First-principles data

According to LAK on r2SCAN geometries, an In atom (with a share of the trapped electrons; neighbours O at 2.13, 2.13, 2.21 and 2.27 Å; nearest metal In at 2.92 Å; 5.44 Å from the defect) at interstitial H (charge -1; as a hydroxyl; nearest metals In at 2.6 Å, In at 2.7 Å, In at 2.7 Å, In at 2.7 Å and In at 2.9 Å) in amorphous In2O3 (remark: such values missed their lab check, which had only other elements; a learned potential made the glass; it may ionize in a larger cell; metals trap two of the electrons, and in HSE06 such forms are almost never as stable as charge +1) has a ¹¹⁵In C_Q of -172 MHz and an asymmetry parameter of the nuclear quadrupole interaction of 0.49.
According to r²SCAN, an In atom (bonded to 5 O; 2.82 Å from the defect) at interstitial H (charge +1; as a hydroxyl; nearest metals In at 2.6 Å, In at 2.7 Å, In at 2.8 Å, In at 2.9 Å and In at 3.1 Å) in non-crystalline In-Zn oxide of metal composition In:Zn = 5:1 (remark: such values missed their lab check, which had only other elements; a learned potential made the glass) has a ¹¹⁵In C_Q of 237 MHz and an asymmetry parameter of the nuclear quadrupole interaction of 0.58.
At the HSE06 on r2SCAN geometries level, an In atom (neighbours O at 2.01, 2.05, 2.09, 2.18 and 2.37 Å; nearest metal Ga at 3.20 Å; 2.63 Å from the defect) at interstitial H (charge +1; as a hydroxyl; nearest metals Ga at 2.4 Å, Zn at 2.5 Å, In at 2.6 Å, In at 2.8 Å and Zn at 3.4 Å) in amorphous In-Ga-Zn oxide (In:Ga:Zn = 1:4:1) (remark: such values missed their lab check, which had only other elements; a learned potential made the glass; the sign means little, as η is near 1) shows a ¹¹⁵In C_Q of -212 MHz and an asymmetry parameter of the nuclear quadrupole interaction of 0.99.
At the HSE06 on r2SCAN geometries level, an In atom (bonded to 6 O at 2.05 to 2.45 Å) in non-crystalline In-Ga oxide of metal composition In:Ga = 3:1 (pristine, quenched model 7) (remark: such values missed their lab check, which had only other elements; a learned potential made the glass) shows a ¹¹⁵In C_Q of -239 MHz.
At the HSE06 on r2SCAN geometries level, an In atom (bonded to 6 O; 2.31 Å from the defect) at an O vacancy holding one H (charge -1; as H on metal; the missing O was bonded to 2 In and 1 Ga; nearest metals In at 2.0 Å, Ga at 2.2 Å, In at 2.3 Å, In at 3.4 Å and Ga at 3.6 Å) in a-In–Ga–Zn–O with cation ratio In:Ga:Zn = 3:1:1 (remark: such values missed their lab check, which had only other elements; a learned potential made the glass; metals trap two of the electrons, and in HSE06 such forms are almost never as stable as charge +1; the sign means little, as η is near 1) shows a ¹¹⁵In C_Q of -247 MHz.
At the r²SCAN level, an In atom (bonded to 5 O; 2.67 Å from the defect) at interstitial H (charge +1; as a hydroxyl; nearest metals Zn at 2.4 Å, In at 2.6 Å, In at 2.7 Å, In at 2.7 Å and Zn at 3.0 Å) in non-crystalline In-Zn oxide of metal composition In:Zn = 2:1 (remark: such values missed their lab check, which had only other elements; a learned potential made the glass; includes a lasting rearrangement of the glass; the sign means little, as η is near 1) shows a ¹¹⁵In C_Q of -261 MHz and an asymmetry parameter of the nuclear quadrupole interaction of 0.92.
According to r²SCAN, an In atom (bonded to 6 O at 2.10 to 2.30 Å) in non-crystalline In-Ga oxide of metal composition In:Ga = 2:1 (pristine, quenched model 5) (remark: such values missed their lab check, which had only other elements; a learned potential made the glass) has a ¹¹⁵In C_Q of -148 MHz and an asymmetry parameter of the nuclear quadrupole interaction of 0.63.
At the r²SCAN level, an In atom (bonded to 6 O; 3.89 Å from the defect) at interstitial H (charge +1; as a hydroxyl; nearest metals Zn at 2.5 Å, Zn at 2.5 Å, Zn at 2.5 Å, In at 2.7 Å and In at 2.8 Å) in non-crystalline In-Zn oxide of metal composition In:Zn = 1:1 (remark: such values missed their lab check, which had only other elements; a learned potential made the glass; includes a lasting rearrangement of the glass) shows a ¹¹⁵In C_Q of -80 MHz and an asymmetry parameter of the nuclear quadrupole interaction of 0.34.
At the LAK on r2SCAN geometries level, an In atom (bonded to 5 O; 2.68 Å from the defect) at interstitial H (charge -1; as H on metal; nearest metals In at 1.9 Å, In at 2.2 Å, In at 2.7 Å, In at 2.8 Å and Ga at 2.9 Å) in a-In–Ga–Zn–O with cation ratio In:Ga:Zn = 3:2:1 (remark: such values missed their lab check, which had only other elements; a learned potential made the glass; usually not the lowest form at this charge) shows a ¹¹⁵In C_Q of 267 MHz.
At the HSE06 on r2SCAN geometries level, an In atom (bonded to 5 O; 3.57 Å from the defect) at interstitial H (charge -1; as a hydroxyl; nearest metals In at 2.6 Å, In at 2.6 Å, In at 2.7 Å, In at 2.8 Å and In at 3.1 Å) in amorphous In-Ga-Zn oxide (In:Ga:Zn = 10:1:1) (remark: such values missed their lab check, which had only other elements; a learned potential made the glass; it may ionize in a larger cell; metals trap two of the electrons, and in HSE06 such forms are almost never as stable as charge +1) shows a ¹¹⁵In C_Q of 211 MHz.
At the LAK on r2SCAN geometries level, an In atom (bonded to 5 O; to 6 O without the defect; 2.74 Å from the defect) at interstitial H (charge +1; as a hydroxyl; nearest metals In at 2.5 Å, In at 2.6 Å, Zn at 2.6 Å, In at 2.7 Å and Zn at 2.7 Å) in a-In–Ga–Zn–O with cation ratio In:Ga:Zn = 5:1:3 (remark: such values missed their lab check, which had only other elements; a learned potential made the glass) shows a ¹¹⁵In C_Q of 286 MHz.
According to LAK on r2SCAN geometries, an In atom (bonded to 5 O; to 6 O without the defect; 2.12 Å from the defect) at an O vacancy with one H 2.5 Å away (charge -1; as H on metal; the missing O was bonded to 1 In and 3 Zn; the metals nearest to the vacant site are Zn at 1.5 Å, Zn at 1.7 Å, In at 2.1 Å, Zn at 2.1 Å and Zn at 3.1 Å) in amorphous In-Zn oxide (In:Zn = 1:3) (remark: such values missed their lab check, which had only other elements; a learned potential made the glass; it may ionize in a larger cell; metals trap two of the electrons, and in HSE06 such forms are almost never as stable as charge +1) has a ¹¹⁵In C_Q of -109 MHz.
At the LAK on r2SCAN geometries level, an In atom (bonded to 5 O; to 6 O without the defect; 2.30 Å from the defect) at an O vacancy (charge +2; the missing O was bonded to 2 In and 1 Ga; nearest metals In at 2.2 Å, In at 2.3 Å, Ga at 2.8 Å, Ga at 3.3 Å and Ga at 3.5 Å) in non-crystalline In-Ga oxide of metal composition In:Ga = 1:2 (remark: such values missed their lab check, which had only other elements; a learned potential made the glass; includes a lasting rearrangement of the glass) shows a ¹¹⁵In C_Q of 246 MHz.
At the r²SCAN level, an In atom (bonded to 6 O at 2.11 to 2.43 Å) in a-In–Ga–Zn–O with cation ratio In:Ga:Zn = 2:3:1 (pristine, quenched model 8) (remark: such values missed their lab check, which had only other elements; a learned potential made the glass) shows a ¹¹⁵In C_Q of -188 MHz and an asymmetry parameter of the nuclear quadrupole interaction of 0.87.
At the HSE06 on r2SCAN geometries level, an In atom (bonded to 6 O at 2.14 to 2.26 Å) in a-In–Ga–Zn–O with cation ratio In:Ga:Zn = 2:1:3 (pristine, quenched model 3) (remark: such values missed their lab check, which had only other elements; a learned potential made the glass) shows a ¹¹⁵In C_Q of 161 MHz.
At the r²SCAN level, an In atom (bonded to 6 O; 2.77 Å from the defect) at an O vacancy holding two H (charge +2; as one H on metal and a hydroxyl; the missing O was bonded to 1 In and 2 Ga; nearest metals Ga at 1.8 Å, Ga at 1.9 Å, In at 2.3 Å, Ga at 3.1 Å and Ga at 3.3 Å) in non-crystalline In-Ga oxide of metal composition In:Ga = 1:5 (remark: such values missed their lab check, which had only other elements; a learned potential made the glass) shows a ¹¹⁵In C_Q of 221 MHz and an asymmetry parameter of the nuclear quadrupole interaction of 0.86.
At the r²SCAN level, an In atom (bonded to 5 O; 2.78 Å from the defect) at an O vacancy with one H 2.7 Å away (charge -1; as H on metal; the missing O was bonded to 1 In, 1 Ga and 1 Zn; the metals nearest to the vacant site are Zn at 1.8 Å, In at 1.8 Å, In at 2.8 Å, In at 2.9 Å and Ga at 3.1 Å) in amorphous In-Ga-Zn oxide (In:Ga:Zn = 4:2:3) (remark: such values missed their lab check, which had only other elements; a learned potential made the glass; metals trap two of the electrons, and in HSE06 such forms are almost never as stable as charge +1) shows a ¹¹⁵In C_Q of 352 MHz and an asymmetry parameter of the nuclear quadrupole interaction of 0.27.
According to HSE06 on r2SCAN geometries, an In atom (bonded to 5 O; 3.75 Å from the defect) at an O vacancy holding two H (charge +2; as one H on metal and a hydroxyl; the missing O was bonded to 2 In and 1 Ga; nearest metals Ga at 1.8 Å, In at 2.3 Å, In at 2.9 Å, In at 3.7 Å and Ga at 3.7 Å) in non-crystalline In-Ga oxide of metal composition In:Ga = 1:1 (remark: such values missed their lab check, which had only other elements; a learned potential made the glass) has a ¹¹⁵In C_Q of 148 MHz.
According to HSE06 on r2SCAN geometries, an In atom (neighbours O at 2.06, 2.08, 2.11, 2.18 and 2.18 Å; nearest metal Zn at 3.24 Å; 2.16 Å from the defect) at an O vacancy (charge +2; the missing O was bonded to 2 In and 2 Ga; nearest metals In at 2.2 Å, Ga at 2.3 Å, Ga at 2.4 Å, In at 2.7 Å and Ga at 3.3 Å) in InGaZnO4 (amorphous) (remark: such values missed their lab check, which had only other elements; a learned potential made the glass) has a ¹¹⁵In C_Q of 217 MHz and an asymmetry parameter of the nuclear quadrupole interaction of 0.87.
At the r²SCAN level, an In atom (bonded to 6 O; 2.59 Å from the defect) at interstitial H (charge -1; as a hydroxyl; nearest metals In at 2.6 Å, In at 2.6 Å, In at 2.6 Å, Ga at 2.7 Å and Zn at 2.9 Å) in a-In–Ga–Zn–O with cation ratio In:Ga:Zn = 5:1:6 (remark: such values missed their lab check, which had only other elements; a learned potential made the glass; it may ionize in a larger cell; metals trap two of the electrons, and in HSE06 such forms are almost never as stable as charge +1; includes a lasting rearrangement of the glass) shows a ¹¹⁵In C_Q of 127 MHz and an asymmetry parameter of the nuclear quadrupole interaction of 0.67.
At the LAK on r2SCAN geometries level, an In atom (bonded to 6 O; 3.08 Å from the defect) at interstitial H (charge -1; as a hydroxyl; nearest metals Ga at 2.4 Å, Zn at 2.5 Å, In at 2.6 Å, Zn at 2.8 Å and Zn at 2.8 Å) in a-In–Ga–Zn–O with cation ratio In:Ga:Zn = 1:3:2 (remark: such values missed their lab check, which had only other elements; a learned potential made the glass; metals trap two of the electrons, and in HSE06 such forms are almost never as stable as charge +1) shows a ¹¹⁵In C_Q of 202 MHz.